First-principles data

Mg1 O8 Ta2 Ti1 (space group C2), neutral missing Ta atom (6-fold site), 24-site supercell / SCAN+rVV10 / net spin moment of the cell: 5 μB / largest spin moment on one atom: 0.967 μB
Br2 H12 Sr7 (space group P-6), neutral missing Br atom (23-fold site), 63-site supercell / r²SCAN+D3(BJ)-ATM / net spin moment of the cell: 1 μB / largest spin moment on one atom: 0.014 μB